Calculated properties

Formula	Space group	Method	Result
C₁₆H₁₇NO₃S₂	P1̄, No. 2	r2SCAN+rVV10	mean atoms-in-molecules (AIM) charge on C 0.23 e; mean atoms-in-molecules (AIM) charge on H 0.06 e; mean atoms-in-molecules (AIM) charge on O -1.19 e; mean atoms-in-molecules (AIM) charge on N -1.25 e; mean atoms-in-molecules (AIM) charge on S 0.05 e
Na₃Ag₅Cl₈	R3̄m, No. 166	DFT-r2SCAN	in-plane (ab) hole effective mass 0.85 mₑ; hole eff. mass (c direction) 0.87 mₑ
YNiBC	P4/nmm	DFT-r2SCAN	product of resistivity and electron mean free path along the least favourable axis 26.4 ×10⁻¹⁶ Ω m²
Ca₃AgGe₃	Cmcm, No. 63	DFT-r2SCAN	plasma energy 2.56 eV; vF,rms 6.30 ×10⁵ m/s; ρλ 47.7 ×10⁻¹⁶ Ω m²; minimum plasma frequency 0.69 eV; Drude plasma energy (maximum over directions) 3.87 eV; ρλ along the most favorable axis 20.8 ×10⁻¹⁶ Ω m²